An Au atom occupying a Si lattice site (site 3 of 3) in Mg₉Si₅ (space group P6₃/m, #176) (1 out of 10) was studied in DFT-LDA (remark: doubtful: it includes the strain energy of another functional's geometry), where its substitution energy E_sub equals -0.75 eV.
Within r²SCAN+rVV10+SOC, the (1 0 0) face of Mo₂W₃V₃ (space group Immm, #71) (7.7 Å thick) is found to have a calculated band gap of 0.00 eV.
A Bi atom occupying a Te lattice site (site 3 of 6) in Hg₂MgTe₃ (space group P3m1, #156) (1 out of 18) was studied in r2SCAN meta-GGA, where its a equals 4.627 Å, its c-axis length equals 22.66 Å, its average bond length at the dopant site (4 nearest neighbors) equals 2.836 Å and its relative change in volume per atom equals 0.349 %.
A neutral vacancy on the W sublattice (next to 3 Ta and 5 W) in MoW₄Ta (space group P3̄m1, #164) (36-atom supercell) was studied in r²SCAN+D3(BJ)+SOC, where its DOS near E_F (about ±0.4 eV) equals 0.438 states/eV per atom.
The (112̄0) face of CdPb₄STe₄ (space group R3̄m, #166) (8.8 Å thick) was studied in HSE12 (remark: doubtful: it includes the strain energy of another functional's geometry), where its surface energy per unit area equals 0.15 J m⁻².
The (110) surface of TaNb4CN4 (space group I4mm) (6.6 Å film) was studied in GGA-PBEsol, where its surface energy per unit area equals 1.67 J m⁻².
LaAuCuGa2 (space group Cmme) was studied in r2SCAN meta-GGA, where its DOS near E_F (about ±0.4 eV) equals 0.506 states/eV per atom.
A Ta atom occupying a Zr lattice site in ordered Zr₀.₅Ti₀.₅MoSi₂ (space group Pmm2, #25) (1 out of 4) was studied in r2SCAN meta-GGA, where its DOS near E_F (about ±0.4 eV) equals 0.573 states/eV per atom.